Calculated properties

compound, case, theory, Ba Hirshfeld charge [e], Br Hirshfeld charge [e]
gaseous BaBr⁻, "singlet, anion of: barium monobromide", ωB97X-D3(BJ), -0.48, -0.52